Computed values

| compound | symmetry | method | ΔH_f [eV atom⁻¹] |
|---|---|---|---|
| Sc6Co2Ni | Immm | DFT (r2SCAN) | -0.19 |
| BiSc2SbO8 | Cmmm | DFT (r2SCAN) | -2.35 |
| SrPdZnGe2 | I-4m2 | DFT (r2SCAN) | -0.59 |
| RbTlMnBr4 | P2_1/m | r2SCAN+U+rVV10 | -1.36 |
| BaLa2Co3O9 | P-1 | r2SCAN+U | -2.31 |
| Ca5Cu2Ag | I4/mcm | DFT (r2SCAN) | -0.15 |
| TbHoN2 | R-3m | DFT (r2SCAN) | -1.99 |
| Li2AgAuI4 | I-42m | r2SCAN+rVV10 | -0.69 |
| Ta8W2Mo | C2/m | DFT (r2SCAN) | -0.08 |
| Rb3CeAc2Se6 | C2/m | r2SCAN+rVV10 | -2.06 |
| Li3TlTh2Te6 | C2/m | r2SCAN+rVV10 | -1.15 |
| K4Np3PuSe8 | R-3m | r2SCAN+rVV10 | -1.82 |
| Ta5W4 | I4/mmm | DFT (r2SCAN) | -0.05 |
| Nb3Si2 | P4/mbm | DFT (r2SCAN) | -0.70 |
| Sr6NiPt | P-31c | DFT (r2SCAN) | -0.26 |
| CsAgSrBr4 | P2_1/m | r2SCAN+rVV10 | -1.73 |
| Sr2NiPd3Ge4 | P-4m2 | DFT (r2SCAN) | -0.64 |
| Sr3Cu2Zn4 | P-6m2 | DFT (r2SCAN) | -0.17 |
| RbAgTmCl5 | C2/c | r2SCAN+rVV10 | -2.09 |
| Y2AcIn3Te6 | C2/m | r2SCAN+rVV10 | -1.16 |
| Tl3Ho2TmSe6 | C2/m | r2SCAN+rVV10 | -1.60 |
| MnCo3H4 | Pm-3m | DFT (r2SCAN) | -0.01 |
| CsCuPaTe3 | Cmcm | r2SCAN+rVV10 | -1.00 |
| Mg7Au2Sn | I4/mmm | DFT (r2SCAN) | -0.36 |